Compound, System, Functional, Remark, Energy of the heaped or upright form less the flat-lying form [eV]
a 2-atom Au cluster on α-cristobalite SiO2(101) with 4.9 F per nm², unreacted with the surface, DFT (PBEsol), the same calculation in r2SCAN+rVV10 missed its lab check, -0.13